Simulation summary

compound; case; method; ionization potential (IP) [eV]
InCl3 (indium trichloride); sheet; r2SCAN; 8.56